Q: What does r²SCAN + spin-orbit coupling give for orthorhombic K6ZnBi5 (Pmmn, No. 59) (r2SCAN structure, axes a < c < b) (remark: without dispersion, so weakly bound layers or chains may lie too far apart; its Fermi surface is small, so slight doping could change this greatly)?
A: The product ρλ of resistivity and mean free path (constant mean free path, along a) is 56.4 ×10⁻¹⁶ Ω m², the product ρλ of resistivity and mean free path (constant mean free path, along b) is 4320 ×10⁻¹⁶ Ω m², the product ρλ of resistivity and mean free path (constant mean free path, along c) is 4880 ×10⁻¹⁶ Ω m² and the product ρλ of resistivity and mean free path (constant mean free path, from the conductivity's mean over directions) is 165 ×10⁻¹⁶ Ω m².

Task: estimate the HSE06 hybrid DFT result for MoP2 (Cmc21) (r2SCAN structure, axes a < c < b).
Answer: product ρλ of resistivity and mean free path (constant mean free path, along a) 62.8 ×10⁻¹⁶ Ω m², product ρλ of resistivity and mean free path (constant mean free path, along b) 144 ×10⁻¹⁶ Ω m², product ρλ of resistivity and mean free path (constant mean free path, along c) 47.1 ×10⁻¹⁶ Ω m² and product ρλ of resistivity and mean free path (constant mean free path, from the conductivity's mean over directions) 68.0 ×10⁻¹⁶ Ω m²

Q: What does LAK give for tetragonal BaNb7O9 (P4/mmm, No. 123) (r2SCAN structure)?
A: The product ρλ of resistivity and mean free path (constant mean free path, along a) is 21.2 ×10⁻¹⁶ Ω m², the product ρλ of resistivity and mean free path (constant mean free path, along c) is 102 ×10⁻¹⁶ Ω m² and the product ρλ of resistivity and mean free path (constant mean free path, from the conductivity's mean over directions) is 28.8 ×10⁻¹⁶ Ω m².

Q: What does DFT (PBEsol) give for hexagonal CaRh6As4 (P-6m2, No. 187) (r2SCAN structure)?
A: The product ρλ of resistivity and mean free path (constant mean free path, along a) is 18.9 ×10⁻¹⁶ Ω m², the product ρλ of resistivity and mean free path (constant mean free path, along c) is 19.1 ×10⁻¹⁶ Ω m² and the product ρλ of resistivity and mean free path (constant mean free path, from the conductivity's mean over directions) is 19.0 ×10⁻¹⁶ Ω m².

Task: estimate the DFT (PBEsol) result for hexagonal close-packed elemental sodium (r2SCAN structure).
Answer: product ρλ of resistivity and mean free path (constant mean free path, along a) 14.3 ×10⁻¹⁶ Ω m², product ρλ of resistivity and mean free path (constant mean free path, along c) 14.3 ×10⁻¹⁶ Ω m² and product ρλ of resistivity and mean free path (constant mean free path, from the conductivity's mean over directions) 14.3 ×10⁻¹⁶ Ω m²

Task: estimate the r2SCAN meta-GGA result for hexagonal Y5Pt3 (P6_3/mcm, No. 193) (r2SCAN structure).
Answer: product ρλ of resistivity and mean free path (constant mean free path, along a) 29.8 ×10⁻¹⁶ Ω m², product ρλ of resistivity and mean free path (constant mean free path, along c) 12.7 ×10⁻¹⁶ Ω m² and product ρλ of resistivity and mean free path (constant mean free path, from the conductivity's mean over directions) 20.6 ×10⁻¹⁶ Ω m²

Q: What does HSE06 hybrid DFT give for hexagonal Lu5Tl3 (P6_3/mcm, No. 193) (r2SCAN structure)?
A: The product ρλ of resistivity and mean free path (constant mean free path, along a) is 30.9 ×10⁻¹⁶ Ω m², the product ρλ of resistivity and mean free path (constant mean free path, along c) is 30.3 ×10⁻¹⁶ Ω m² and the product ρλ of resistivity and mean free path (constant mean free path, from the conductivity's mean over directions) is 30.7 ×10⁻¹⁶ Ω m².

Q: What does r²SCAN + spin-orbit coupling give for beta-brass (CuZn) (Pm-3m) (remark: not checked against measurements)?
A: The product ρλ of resistivity and mean free path (constant mean free path) is 7.12 ×10⁻¹⁶ Ω m².

Task: estimate the r2SCAN meta-GGA result for YGa2 (P6/mmm) (r2SCAN structure) (remark: the lattice has imaginary phonons at 295 K in one or more functionals).
Answer: product ρλ of resistivity and mean free path (constant mean free path, along a) 14.5 ×10⁻¹⁶ Ω m², product ρλ of resistivity and mean free path (constant mean free path, along c) 18.8 ×10⁻¹⁶ Ω m² and product ρλ of resistivity and mean free path (constant mean free path, from the conductivity's mean over directions) 15.7 ×10⁻¹⁶ Ω m²

Q: What does r2SCAN meta-GGA give for hexagonal Hf5Sn4 (P6_3/mcm, No. 193) (r2SCAN structure)?
A: The product ρλ of resistivity and mean free path (constant mean free path, along a) is 31.7 ×10⁻¹⁶ Ω m², the product ρλ of resistivity and mean free path (constant mean free path, along c) is 14.5 ×10⁻¹⁶ Ω m² and the product ρλ of resistivity and mean free path (constant mean free path, from the conductivity's mean over directions) is 22.8 ×10⁻¹⁶ Ω m².

Q: What does LAK give for β-nickel diarsenide (r2SCAN structure, axes c < a < b)?
A: The product ρλ of resistivity and mean free path (constant mean free path, along a) is 21.7 ×10⁻¹⁶ Ω m², the product ρλ of resistivity and mean free path (constant mean free path, along b) is 20.0 ×10⁻¹⁶ Ω m², the product ρλ of resistivity and mean free path (constant mean free path, along c) is 16.5 ×10⁻¹⁶ Ω m² and the product ρλ of resistivity and mean free path (constant mean free path, from the conductivity's mean over directions) is 19.1 ×10⁻¹⁶ Ω m².

Task: estimate the r²SCAN + spin-orbit coupling result for hexagonal LaAuSb (P6_3/mmc, No. 194) (r2SCAN structure) (remark: without dispersion, so weakly bound layers or chains may lie too far apart; its Fermi surface is small, so slight doping could change this greatly).
Answer: product ρλ of resistivity and mean free path (constant mean free path, along a) 345 ×10⁻¹⁶ Ω m², product ρλ of resistivity and mean free path (constant mean free path, along c) 717 ×10⁻¹⁶ Ω m² and product ρλ of resistivity and mean free path (constant mean free path, from the conductivity's mean over directions) 418 ×10⁻¹⁶ Ω m²

Q: What does r2SCAN meta-GGA give for cubic Nb3Ni2Si (Fd-3m, No. 227) (r2SCAN structure)?
A: The product ρλ of resistivity and mean free path (constant mean free path) is 27.1 ×10⁻¹⁶ Ω m².

Task: estimate the r2SCAN meta-GGA result for Sc2RuIn (P4/mmm) (r2SCAN structure).
Answer: product ρλ of resistivity and mean free path (constant mean free path, along a) 23.4 ×10⁻¹⁶ Ω m², product ρλ of resistivity and mean free path (constant mean free path, along c) 12.4 ×10⁻¹⁶ Ω m² and product ρλ of resistivity and mean free path (constant mean free path, from the conductivity's mean over directions) 18.1 ×10⁻¹⁶ Ω m²

Q: What does r2SCAN meta-GGA give for AuCu3-type lanthanum tristannide (remark: not checked against measurements; the lattice has imaginary phonons at 295 K in one or more functionals)?
A: The product ρλ of resistivity and mean free path (constant mean free path) is 9.55 ×10⁻¹⁶ Ω m².

Task: estimate the DFT (PBEsol) result for orthorhombic Mg5Tl2 (Ibam, No. 72) (r2SCAN structure, axes c < a < b).
Answer: product ρλ of resistivity and mean free path (constant mean free path, along a) 15.8 ×10⁻¹⁶ Ω m², product ρλ of resistivity and mean free path (constant mean free path, along b) 13.9 ×10⁻¹⁶ Ω m², product ρλ of resistivity and mean free path (constant mean free path, along c) 16.0 ×10⁻¹⁶ Ω m² and product ρλ of resistivity and mean free path (constant mean free path, from the conductivity's mean over directions) 15.2 ×10⁻¹⁶ Ω m²

Task: estimate the r2SCAN meta-GGA result for cubic HfRh3B (Pm-3m, No. 221) (r2SCAN structure) (remark: its Fermi surface is small, so slight doping could change this greatly; it has a gap, or nearly one, in some functional, so may be no metal).
Answer: product ρλ of resistivity and mean free path (constant mean free path) 646 ×10⁻¹⁶ Ω m²

Task: estimate the LAK result for cubic LuRu (Pm-3m, No. 221) (r2SCAN structure).
Answer: product ρλ of resistivity and mean free path (constant mean free path) 7.31 ×10⁻¹⁶ Ω m²

Q: What does LAK give for LaNiP (P63/mmc) (r2SCAN structure)?
A: The product ρλ of resistivity and mean free path (constant mean free path, along a) is 20.9 ×10⁻¹⁶ Ω m², the product ρλ of resistivity and mean free path (constant mean free path, along c) is 65.9 ×10⁻¹⁶ Ω m² and the product ρλ of resistivity and mean free path (constant mean free path, from the conductivity's mean over directions) is 27.1 ×10⁻¹⁶ Ω m².

Task: estimate the HSE06 hybrid DFT result for orthorhombic Al2NiSc (Cmcm, No. 63) (r2SCAN structure, axes a < c < b).
Answer: product ρλ of resistivity and mean free path (constant mean free path, along a) 11.7 ×10⁻¹⁶ Ω m², product ρλ of resistivity and mean free path (constant mean free path, along b) 16.3 ×10⁻¹⁶ Ω m², product ρλ of resistivity and mean free path (constant mean free path, along c) 23.8 ×10⁻¹⁶ Ω m² and product ρλ of resistivity and mean free path (constant mean free path, from the conductivity's mean over directions) 15.9 ×10⁻¹⁶ Ω m²

Q: What does r2SCAN meta-GGA give for cubic zirconium trialuminide (r2SCAN structure)?
A: The product ρλ of resistivity and mean free path (constant mean free path) is 9.72 ×10⁻¹⁶ Ω m².

Q: What does HSE06 hybrid DFT give for Heusler YAu2In (Fm-3m, No. 225) (r2SCAN structure)?
A: The product ρλ of resistivity and mean free path (constant mean free path) is 12.4 ×10⁻¹⁶ Ω m².

Task: estimate the LAK result for K2Au3 (Immm) (r2SCAN structure, axes a < b < c).
Answer: product ρλ of resistivity and mean free path (constant mean free path, along a) 22.0 ×10⁻¹⁶ Ω m², product ρλ of resistivity and mean free path (constant mean free path, along b) 21.4 ×10⁻¹⁶ Ω m², product ρλ of resistivity and mean free path (constant mean free path, along c) 58.7 ×10⁻¹⁶ Ω m² and product ρλ of resistivity and mean free path (constant mean free path, from the conductivity's mean over directions) 27.5 ×10⁻¹⁶ Ω m²

Task: estimate the LAK result for rhombohedral Ti8C5 (R-3m, No. 166) (r2SCAN structure).
Answer: product ρλ of resistivity and mean free path (constant mean free path, along a) 30.2 ×10⁻¹⁶ Ω m², product ρλ of resistivity and mean free path (constant mean free path, along c) 34.5 ×10⁻¹⁶ Ω m² and product ρλ of resistivity and mean free path (constant mean free path, from the conductivity's mean over directions) 31.5 ×10⁻¹⁶ Ω m²